Simulation summary

WHfO₅ in Pmn2₁ (+2% biaxial strain in the (100) plane, other dimensions held) was studied in DFT-r2SCAN, where its theoretical smallest direct gap equals 1.368 eV.